Computed values

Crystal & Case & Functional & Remark & Result \\
\hline
clean molybdenum (110) surface & reaction MoF6 → MoF4* + F* + F* (in which further bonds part too), 1.12 nm² cell & rev-vdW-DF2//r2SCAN+rVV10 & not checked against measurements; other bonds change too & annealed-surface reaction energy, separated reactants to adsorbed products -5.18 eV \\
cyclo[CCHCH$_{2}$CH(O)CHCH]* → cyclo[CCHCHCH(O)CHCH]* + H* on Ru(10$\bar{1}$5) & - & optB88-vdW//rev-vdW-DF2 & not checked against measurements & Δ$_{r}$E for separately adsorbed species -0.56 eV \\